| compound | symmetry | system | method | remark | result |
|---|---|---|---|---|---|
| MoTiS₂SeTe | Pm, monoclinic | - | r2SCAN+D3(BJ)-ATM | - | mean density of states in a window of roughly ±0.4 eV centred on EF 0.506 states/eV per atom |
| GaCd₂AgS₄ | I4̄2m, tetragonal | - | GGA-PBEsol | - | bulk elastic modulus 66 GPa |
| Zr₃Hf₂C₂N₃(1 1 0) slab | I4/mmm, tetragonal | d_slab = 6.9 Å | r²SCAN | - | specific surface energy 1.67 J/m² |
| ordered PtS₀.₇₅Se₁.₂₅ | Cm, monoclinic | ultrathin sheet, 1L nanosheet | optB88-vdW | doubtful | ionization potential (IP) 5.77 eV |
| Ti₃MgO₆ | - | thin film exposing the (112̄0) face, film thickness ~8 Å, plane indexed on the ordered lattice | r²SCAN | - | conduction band minimum below the vacuum level 3.89 eV |
| AlGa₃NAs₃ | Pmm2, orthorhombic | Cd_{Ga} defect (site 3 of 3), 1 in every 12 substituted | GGA-PBEsol | - | substitution energy E_sub 0.70 eV |
| Sn₂SrCs₂Se₄ | C2/m, monoclinic | - | GGA-PBEsol | - | effective mass of electrons 0.32 m_0 |
| Ti7Co6 | R-3m | neutral Ti vacancy (6-fold site), 52-atom cell | HSE | - | mean density of states in a window of roughly ±0.4 eV centred on EF 0.711 states/eV per atom |
| ScAg3As2O8 | C2/m | N substituting for O (site 1 of 3), 1 in 16 | HSE | - | cell parameter a 9.164 angstrom; lattice parameter b 5.763 angstrom; cell parameter along the c axis 7.229 angstrom; mean nearest-neighbor distance dNN of the dopant site 1.781 angstrom; lattice volume change on a per-atom basis 0.284 % |
| rocksalt erbium monosulfide(1 1 0) slab | - | d_slab = 9.7 Å | GGA-PBEsol | not the ground state; doubtful: the cells may be in different spin or electronic states, so their differences needn't come from the stated change | specific surface energy 1.14 J/m² |
| Mn2FePt2Ni7 | Cmmm | - | r²SCAN | - | cell parameter a 5.154 angstrom; lattice parameter b 15.50 angstrom; cell parameter along the c axis 3.611 angstrom |
| Sn2Si3 | Cm | neutral H interstitial, 30-atom cell | SOGGA | - | mean density of states in a window of roughly ±0.4 eV centred on EF 0.148 states/eV per atom |
| Mg2Zr5ScRu4 | I4/mmm | - | GGA-PBEsol | - | formation enthalpy -0.38 eV per atom |
| SnTa₅(0 1 0) slab | Cmmm, orthorhombic | d_slab = 6.8 Å | GGA-PBEsol | - | electron work function 5.11 eV |
| PdRh₃Y₄ | P4/mmm, tetragonal | neutral Rh_{Pd} defect, periodic cell with 32 atoms | r2SCAN+SOC | - | mean density of states in a window of roughly ±0.4 eV centred on EF 0.481 states/eV per atom |
| Ga2Al10SiAs5Sb6 | P3m1 | middle pair | GGA-PBEsol | doubtful: the reference from which the result counts may be unsound | energy change ΔE on forming the pair from isolated defects -0.008 eV |